DFT results

* isolated Au adatom on Cu(100) under 3% biaxial compressive strain: transition-state theory on r2SCAN+rVV10 (remark: not checked against measurements; the prefactor is assumed, and may be tenfold off) kex per path, adatom ↔ surface atom (T = 25 °C) 5.1e-07 s⁻¹, kex per path, adatom ↔ surface atom (T = 100 °C) 0.0028 s⁻¹, kex per path, adatom ↔ surface atom (T = 250 °C) 50 s⁻¹, kex per path, adatom ↔ surface atom (T = 400 °C) 11000 s⁻¹